* CaPtBi intermetallic (F4̄3m, #216): PBEsol volume 25.1 Å³ per atom
* fluorite-type copper dialuminide: r2SCAN, harmonic lowest optical phonon at Γ (negative if imaginary) by r2SCAN 269 cm⁻¹, highest phonon at Γ without the LO shift by r2SCAN 291 cm⁻¹, lowest phonon among the waves that double the cell (negative if imaginary) by r2SCAN 113 cm⁻¹, most imaginary phonon (negative, or 0 if there is none) by r2SCAN 0 cm⁻¹, top of the phonon spectrum by r2SCAN 333 cm⁻¹, mean phonon frequency by r2SCAN 232 cm⁻¹
* sodium copper indium fluoride (Na₂CuInF₆) (R3, #146): the learned potential PET-MAD, at its own relaxed structure and not DFT's volume, as a learned potential alone relaxes it 13.45 Å³ per atom, formation energy, as a learned potential alone relaxes it -2.549 eV per atom, energy above rivals, as a learned potential alone relaxes it 60 meV per atom
* TiMoRe₂ intermetallic (Fm3̄m, #225): r2SCAN, fully quasi-harmonic mean linear thermal expansion at 300 K in the full quasi-harmonic approximation by r2SCAN 5.1 10⁻⁶/K
* AgHS (R3m, #160): HSE06 calculated least direct gap 1.76 eV
* BaAuIn₃ intermetallic (I4mm, #107): r2SCAN+rVV10, from the Fermi surface mean plasma frequency 5.22 eV
* RuRhAs2 (Pmn21): r2SCAN net magnetic moment 0.00 μB per atom
* IrO2 (P-3m1): vdW-DF3-opt2 density 10.56 g/cm³, energy above competing phases 293 meV/atom, states at Fermi level 0.96 per eV per atom [experiment: IrO2 (tetragonal, P42/mnm): density = 11.66 g/cm³]